DFT results

1. BaSrNiCu (R3m): r2SCAN+rVV10 interband ε2 (0.5 eV) 34, interband ε2 (0.75 eV) 36, interband ε2 (1 eV) 22, interband ε2 (1.25 eV) 17, interband ε2 (1.5 eV) 14, interband ε2 (2 eV) 14
2. Sc4ZnGa3 (R-3m): r²SCAN interband ε2 (3 eV) 16, interband ε2 (5 eV) 8.0